gaseous CoF4⁺, septet, cation of: cobalt tetrafluoride by B2GP-PLYP-D3(BJ)//ωB97X-D3(BJ) (remark: the quintet is spin-contaminated, so the true gap may differ much; a ground state's spin is unsure) → relative electronic energy of the quintet state (septet = 0) -0.93 eV
gaseous Mn(O2CH)2⁻, septet, anion of: bis(formato)manganese by ωB97M-V//ωB97X-D3(BJ) (remark: a ground state's spin is unsure) → relative electronic energy of the quintet state (septet = 0) -0.17 eV
gaseous MnMe, name: methylmanganese by r2SCAN-D4//ωB97X-D3(BJ) (remark: the quintet is spin-contaminated, so the true gap may differ much; a ground state's spin is unsure) → relative electronic energy of the quintet state (septet = 0) 0.16 eV
gaseous MnI, name: manganese monoiodide by PBE0-D3(BJ)//ωB97X-D3(BJ) (remark: the quintet is spin-contaminated, so the true gap may differ much) → relative electronic energy of the quintet state (septet = 0) 0.66 eV
gaseous Mo(N2), name: (dinitrogen)molybdenum by B2GP-PLYP-D3(BJ)//ωB97X-D3(BJ) → relative electronic energy of the quintet state (septet = 0) 0.70 eV
gaseous MnCl, name: manganese monochloride by r2SCAN-D4//ωB97X-D3(BJ) (remark: the quintet is spin-contaminated, so the true gap may differ much) → relative electronic energy of the quintet state (septet = 0) 0.81 eV
gaseous Mn(OH), name: hydroxomanganese by ωB97M-V//ωB97X-D3(BJ) (remark: the quintet is spin-contaminated, so the true gap may differ much) → relative electronic energy of the quintet state (septet = 0) 0.16 eV
gaseous MoCl⁻, septet, anion of: molybdenum monochloride by PBE0-D3(BJ)//ωB97X-D3(BJ) (remark: the quintet is spin-contaminated, so the true gap may differ much; a ground state's spin is unsure) → relative electronic energy of the quintet state (septet = 0) 0.37 eV
gaseous Mo(EtCp)⁻, septet, anion of: (ethylcyclopentadienyl)molybdenum by PBE0-D3(BJ)//ωB97X-D3(BJ) (remark: the quintet is spin-contaminated, so the true gap may differ much) → relative electronic energy of the quintet state (septet = 0) 0.62 eV
gaseous MoCp⁻, septet, anion of: (cyclopentadienyl)molybdenum by r2SCAN-D4//ωB97X-D3(BJ) (remark: the quintet is spin-contaminated, so the true gap may differ much) → relative electronic energy of the quintet state (septet = 0) 0.70 eV
gaseous Mn(allyl), name: (allyl)manganese by PBE0-D3(BJ)//ωB97X-D3(BJ) (remark: the quintet is spin-contaminated, so the true gap may differ much) → relative electronic energy of the quintet state (septet = 0) 0.53 eV
gaseous Mn(O2CH), name: (formato)manganese by B2GP-PLYP-D3(BJ)//ωB97X-D3(BJ) (remark: the quintet is spin-contaminated, so the true gap may differ much) → relative electronic energy of the quintet state (septet = 0) 0.60 eV